Simulation summary

ScAl7P8 [P3m1]
functional: r2SCAN
modulus of rigidity (G): 39 GPa
E-modulus: 102 GPa

TaPt [Pmma]
functional: r2SCAN
modulus of rigidity (G): 113 GPa
E-modulus: 297 GPa

Mg6CdMnGa8Al8O32 [P1]
functional: r2SCAN
modulus of rigidity (G): 109 GPa
E-modulus: 278 GPa

Ba2ZrNbO6 [R-3]
functional: r2SCAN
modulus of rigidity (G): 42 GPa
E-modulus: 113 GPa

Mg3GaN [Pm-3m]
functional: r2SCAN+rVV10
modulus of rigidity (G): 60 GPa
E-modulus: 146 GPa

MgHf3N4 [Pm-3m]
functional: r2SCAN
modulus of rigidity (G): 191 GPa
E-modulus: 460 GPa

Tb3Cu3AlSi2 [Cmc21]
functional: r2SCAN
modulus of rigidity (G): 57 GPa
E-modulus: 142 GPa

MgCdZnF6 [P42nm]
functional: r2SCAN
modulus of rigidity (G): 34 GPa
E-modulus: 91 GPa

Cs3Ga13As10 [Pm-3]
functional: r2SCAN+rVV10
modulus of rigidity (G): 38 GPa
E-modulus: 94 GPa

KSc4GeS4 [R-3m]
functional: r2SCAN
modulus of rigidity (G): 46 GPa
E-modulus: 114 GPa

cotunnite-type SnCl2 [Pnma]
functional: r2SCAN+rVV10
modulus of rigidity (G): 10 GPa
E-modulus: 25 GPa

Mg7Zn10As2Te14 [Fmm2]
functional: r2SCAN
modulus of rigidity (G): 20 GPa
E-modulus: 52 GPa